Computed values

r²SCAN gives S substituting for W at the (211) twin boundary in C11b WSi2 (substituting on the most open W site, one solute atom per 0.85 nm²) (remark: not checked against measurements) a segregation energy from a substitutional site in bulk WSi2 (negative if bound) of -1.75 eV.